Simulation summary

Calculations on AlB2-type vanadium diboride [P6/mmm] with r2SCAN meta-GGA yield a rigidity modulus of 257 GPa and a modulus of elasticity in tension of 597 GPa. Experimentally, it has a Young's modulus of 510 GPa.

Calculations on Li3Nd2B3O9 [P2_1/c] with r2SCAN+rVV10 yield an incompressibility of 114 GPa.

With r2SCAN+rVV10, we obtain for TlSbPo2 [P6_3/mmc] a crystallographic density D_x of 8.71 g cm⁻³, a decomposition energy (negative if stable) of 11 meV atom⁻¹, a cohesive energy of 2.63 eV/atom and a N(E_F) of 0.00 per eV per atom.

With r2SCAN, of the electrons alone, at long wavelengths, we obtain for InBiTl2S4 [C2/m] a birefringence Δn of 0.133 and a refraction index of 3.223.

With r2SCAN meta-GGA, we obtain for a (10-11) slab of 6H-barium ruthenate a γ_surf of 1.02 J/m2.

Calculations on aluminium arsenate [I4_1md] (temperature: 300, grain: 20) with Boltzmann equation in r2SCAN yield a Tr(κ_L)/3 at room temperature from DFT (r2SCAN) and the Boltzmann transport equation of 28.04 W/(m K), a minimum over directions of the lattice thermal conductivity κ_l at room temperature from r2SCAN Boltzmann transport of 26.40 W/(m K), a lattice thermal conductivity anisotropy ratio κ_max/κ_min at room temperature (BTE, r2SCAN) of 1.19, an average phonon broadening relative to mode frequency at room temperature from the BTE with the r2SCAN functional of 0.84 %, an off-diagonal share of the lattice thermal conductivity at room temperature from r2SCAN Boltzmann transport of 1.74 % and an average lattice thermal conductivity at room temperature for a grain size of 20 nm (r2SCAN) of 8.1 W/(m K).

With r2SCAN meta-GGA, we obtain for β-K2SO4-type barium orthosilicate a r2SCAN electronic dielectric constant of 3.35.

Calculations on BeGe4O9 [Pm] with HSE06 hybrid DFT yield a ΔE_f of -1.84 eV/atom.

Calculations on BiBa3N [P6_3/mmc] (carriers: holes) with PBEsol, with HSE06's band energies yield a full-matrix-element hole mobility along the axis where it is largest of 220 cm²/(V s), a hole mobility perpendicular to the c axis in a tetragonal, trigonal or hexagonal crystal of 220 cm²/(V s), a c-axis hole mobility (tetragonal, trigonal or hexagonal crystal) of 160 cm²/(V s), a weighted hole mobility μ(m*_DOS/m_e)^(3/2) of 45 cm²/(V s), a hole momentum relaxation time of 32 fs and a magnitude of the Seebeck coefficient at a hole concentration of 10¹⁸ cm⁻³ in that model of 350 uV/K.

With r2SCAN meta-GGA, we obtain for Sn4Cu6Si6P12S [I-43m] an incompressibility of 81 GPa.

Calculations on Sr2As [R-3m] (spin-orbit: if heavy) with phonons alone in r2SCAN, at 300 K yield a phonon-limited electrical resistivity at room temperature (r2SCAN, including any spin-orbit correction) of 61.92 μΩ cm and an electron MFP at room temperature (r²SCAN, incl. SOC correction if any) of 8.0 nm.

With r2SCAN+U, we obtain for iron(II) dithionate [P-1] a maximum local magnetic moment of 3.47 Bohr magnetons, a J_s of 0.00 T and an energy by which FM order is favored over the best competing order of -4 meV per magnetic atom.

With HSE06 hybrid DFT, we obtain for Ga8Ir4Si [Cmce] a computed bandgap energy of 0.58 eV.

With r2SCAN meta-GGA, we obtain for a (001) slab of Bi2CaO4 [P-1] a γ_surf of 0.06 J/m2.

With r2SCAN with independent particles and r2SCANh's gap, where absorption reaches 1 per μm, we obtain for Ta4TiZrO8N4 [P-1] (gap: own, wavelength: 589, thickness: 500) (remark: by direct transitions alone, 0.25 eV above the indirect gap) a photon energy at α = 1 × 10⁴ cm⁻¹ of 3.63 eV.

Calculations on Sr3(AsO4)2 [R-3m] with r2SCAN meta-GGA yield a rigidity modulus of 44 GPa and a modulus of elasticity in tension of 115 GPa.

With r2SCAN, with independent particles, we obtain for TiZr2O3 [P-62m] (gap: HSE06, wavelength: 365, period: 100, width: 30, height: 150) a 365 nm refractive index (RI) of the film of 2.03 and an optical constant k of the film at 365 nm of 2.76.

With r2SCAN+rVV10, we obtain for LaCuTeSe [P21/c] an atomic volume of 24.7 Å^3/atom.

Calculations on Cd2Mg6SeS7 [P3m1] (pair: Cd Mg) with a learned potential, in random cells that it relaxed and DFT didn't yield a MLIP ordering energy (MLIP-relaxed cells, no DFT relaxation) of 12 meV atom⁻¹.

Calculations on Al2Be2O5 [C222_1] with HSE06 hybrid DFT yield a computed E_g (direct) of 8.11 eV.

With HSE06 hybrid DFT, we obtain for Be2GeSiN4 [C222_1] a computed bandgap energy of 5.86 eV.

Calculations on zirconium nitride fluoride [P2_1/m] with r2SCAN meta-GGA yield a ΔE_f of -2.83 eV/atom.

With r2SCAN meta-GGA, we obtain for HfYONS [P3m1] a crystallographic density D_x of 7.19 g cm⁻³ and a cohesive energy of 6.89 eV/atom.

Calculations on a (121) slab of GaAgSi2As4 [I-4] with r2SCAN meta-GGA (remark: may be polar) yield a γ_surf of 0.67 J/m2.

Calculations on AlBe3AgO5 [P-3m1] with HSE06 hybrid DFT yield a computed bandgap energy of 3.18 eV.

With r2SCAN meta-GGA, we obtain for Mg2Eu2Sr3BaSi4O16 [P2/c] a crystallographic density D_x of 5.15 g cm⁻³, a decomposition energy (negative if stable) of 2 meV atom⁻¹ and a cohesive energy of 6.07 eV/atom.

With r2SCAN+rVV10, we obtain for WTl4O5 [I4] a ΔE_f of -1.46 eV/atom.

Calculations on Sc3NaS4 [P6_3mc] with r2SCAN+rVV10 yield a crystallographic density D_x of 3.17 g cm⁻³, a decomposition energy (negative if stable) of 21 meV atom⁻¹, a cohesive energy of 5.34 eV/atom and a N(E_F) of 0.33 per eV per atom.

Calculations on a (221) slab of Al7Co9 [Pm-3m] with r2SCAN meta-GGA yield a γ_surf of 2.56 J/m2.

Calculations on PdTi4B6 [P-6m2] with phonons alone in r2SCAN, at 300 K yield an electron λ_mfp (300 K, r2SCAN) of 4.0 nm.

With r2SCAN meta-GGA, we obtain for AlGeBO5 [Pnnm] (temperature: 300) a largest principal value of the r2SCAN BTE lattice thermal conductivity tensor at room temperature of 23.11 W/(m K), an average lattice thermal conductivity κ_L at room temperature without isotope scattering (Boltzmann transport equation, r2SCAN) of 19.89 W/(m K), a fractional four-phonon contribution to the inverse lifetime of heat-carrying phonons at room temperature from Boltzmann transport theory at the r2SCAN level of 4.6 %, a phonon mean free path at which the normalized cumulative κ_L reaches 0.5 (BTE with r2SCAN, T = 300 K) of 126.5 nm, a lattice thermal conductivity κ_a at room temperature from r2SCAN BTE calculations of 15.54 W/(m K) and a phonon thermal conductivity along b at room temperature from r²SCAN Boltzmann transport calculations of 19.72 W/(m K).

Calculations on PtFeKO4 [P2_1/m] (temperature: 300) with Boltzmann equation in PET-OMat, on a structure that the potential relaxed and DFT didn't yield a relative coherence contribution to the lattice thermal conductivity at room temperature (BTE, machine-learned potential) of 4.44 %, a relative contribution of four-phonon processes to the scattering of heat-carrying modes at room temperature, from the Boltzmann transport equation with a machine-learned potential of 6.6 %, a phonon mean free path at 50% cumulative lattice thermal conductivity at room temperature (BTE, machine-learning potential) of 17.8 nm, an a-axis lattice thermal conductivity at room temperature (BTE, machine-learned potential) of 4.84 W/(m K), a lattice thermal conductivity κ_b at room temperature from BTE calculations with an ML potential of 10.50 W/(m K) and a c-axis lattice thermal conductivity at room temperature from the Boltzmann transport equation with a machine-learned potential of 1.85 W/(m K).